Q: What does PBEsol give for CGe₂Si₂Sn in Cm?
A: The near-Fermi-level density of states (DOS, window half-width ≈ 0.4 eV) is 0.211 states/eV per atom.

Task: estimate the r2SCAN result for a neutral Sc-on-Ga antisite (site 2 of 3) in Sc6InGa5 in Immm (24-atom cell).
Answer: near-Fermi-level density of states (DOS, window half-width ≈ 0.4 eV) 0.701 states/eV per atom

Task: estimate the PBEsol result for TiNb3Co7Cu in R3m.
Answer: near-Fermi-level density of states (DOS, window half-width ≈ 0.4 eV) 1.415 states/eV per atom

Q: What does AM05 give for intermetallic La₃IrNi₂Sn₃ in P31m?
A: The near-Fermi-level density of states (DOS, window half-width ≈ 0.4 eV) is 0.535 states/eV per atom.

Q: What does r2SCAN give for P(C) in rock-salt CNb (1 of 16 replaced)?
A: The near-Fermi-level density of states (DOS, window half-width ≈ 0.4 eV) is 0.327 states/eV per atom.

Q: What does r2SCAN give for Pb(Ga) in titanium gallium oxide (Ti₃Ga₂O) in P4₁32 (1 of 8 replaced)?
A: The near-Fermi-level density of states (DOS, window half-width ≈ 0.4 eV) is 0.389 states/eV per atom.

Q: What does HSE06 give for yttrium aluminum nitride (Y₃AlN) in Pm3̄m?
A: The near-Fermi-level density of states (DOS, window half-width ≈ 0.4 eV) is 0.344 states/eV per atom.

Task: estimate the LDA result for Mg(Ga) (q = 0) (6-fold site) in intermetallic MgNi₆Ga₈ in R3̄ (30-atom supercell).
Answer: near-Fermi-level density of states (DOS, window half-width ≈ 0.4 eV) 0.356 states/eV per atom

Q: What does HSE06 give for Cl(N) in magnesium gold nitride (Mg₃AuN) in Pm3̄m (1 of 8 replaced) (remark: doubtful)?
A: The near-Fermi-level density of states (DOS, window half-width ≈ 0.4 eV) is 0.275 states/eV per atom.

Q: What does HSE06 give for Ag(Ir) in intermetallic Ca₂Ir₂GaAl in C2/c (1 of 8 replaced)?
A: The near-Fermi-level density of states (DOS, window half-width ≈ 0.4 eV) is 0.367 states/eV per atom.

Q: What does SOGGA give for Sn(Cd) (q = 0) in intermetallic CdSnBi₂ in I4̄2d (32-atom supercell)?
A: The near-Fermi-level density of states (DOS, window half-width ≈ 0.4 eV) is 0.238 states/eV per atom.

Q: What does OFR2 give for Cd(In) in intermetallic Mg₅PdIn in P4/mmm (1 of 4 replaced)?
A: The near-Fermi-level density of states (DOS, window half-width ≈ 0.4 eV) is 0.369 states/eV per atom.